compound & space group & theory & V/N [Å³ per atom] \\
\hline
BaInSn & P6$_3$/mmc, no. 194 & r2SCAN meta-GGA & 35.1 \\